| Compound | Theory | Remark | Result |
|---|---|---|---|
| TiAl (101)/ZrO2-ended cubic perovskite-type BaZrO3 (001) | r2SCAN+rVV10 with HSE06 band edges | - | electron barrier 1.01 eV |
| Pnma Sb2Se3 (100) covered by C2/m CuAl (001) | r2SCAN+rVV10 with HSE06 band edges | this method failed a lab check: a barrier's change between two metals on one substrate | electron barrier 0.40 eV; hole barrier 0.94 eV |
| R-3m NaN3 (01-12) covered by Pm-3m Ni3Si (100) | r2SCAN+rVV10 with HSE06 band edges | this method failed a lab check: a barrier's change between two metals on one substrate | electron barrier 2.26 eV; hole barrier 2.97 eV |
| Er3Si5/AlSb (001) interface | r2SCAN with HSE06 band edges | this method failed a lab check: a barrier's change between two contacts on one III–V crystal; this method failed a lab check: a barrier's change between two nitrides or other such compounds on Si or Ge; 4f levels left out | electron barrier 0.71 eV; hole barrier 0.86 eV |
| P63/mmc Zr(0001) on P63/m Ca5P3O12F(0001) | r2SCAN+rVV10 with HSE06 band edges | this method failed a lab check: a barrier's change between two metals on one substrate | electron barrier 2.87 eV; hole barrier 4.67 eV |
| Pbcn CaB2O4 (001) covered by P-6m2 WN (10-10) | r2SCAN+rVV10 with HSE06 band edges | this method failed a lab check: a barrier's change between two metals on one substrate | electron barrier 3.73 eV; hole barrier 3.49 eV |
| Ti5Si3 on Si(001), with segregated Sr | r2SCAN with HSE06 band edges | this method failed its lab check | electron barrier 0.19 eV; hole barrier 0.93 eV |
| I4/mcm Ba3TiS5 (001) covered by P63/mmc Os (10-10) | r2SCAN+rVV10 with HSE06 band edges | this method failed a lab check: a barrier's change between two metals on one substrate | electron barrier 1.08 eV; hole barrier 1.12 eV |
| CaAg/Si (001) interface | r2SCAN with HSE06 band edges | this method failed its lab check | electron barrier 0.11 eV; hole barrier 1.01 eV |
| a-Si0.8Nb0.2O2.1/GaN | r2SCAN with hybrid band edges | a learned potential made the glass; this method failed a lab check: barrier for electrons | electron barrier 2.368 eV |
| Ag (001)/lithium niobate-type LiNbO3 (11−20) | r2SCAN+rVV10 with HSE06 band edges | - | electron barrier 0.67 eV |
| P21/m TiS3 (10-1) covered by Fd-3m TiW (100) [bcc (100)] | r2SCAN+rVV10 with HSE06 band edges | this method failed a lab check: a barrier's change between two metals on one substrate | electron barrier 0.19 eV; hole barrier 0.90 eV |
| amorphous Al0.8Nb0.2O1.7 on 4H-SiC | r2SCAN with hybrid band edges | a learned potential made the glass; this method failed a lab check: barrier for electrons | electron barrier 0.598 eV |
| PtZn/3C-SiC (001) interface | r2SCAN with HSE06 band edges | this method failed its lab check | electron barrier 0.65 eV; hole barrier 1.58 eV |
| P21/c La2Si2O7 (001) covered by P63/mmc AuSn (10-10) | r2SCAN+rVV10 with HSE06 band edges | this method failed a lab check: a barrier's change between two metals on one substrate | electron barrier 3.46 eV; hole barrier 3.49 eV |
| RhPb/6H-SiC (0001) interface | r2SCAN with HSE06 band edges | this method failed its lab check | electron barrier 1.02 eV; hole barrier 1.89 eV |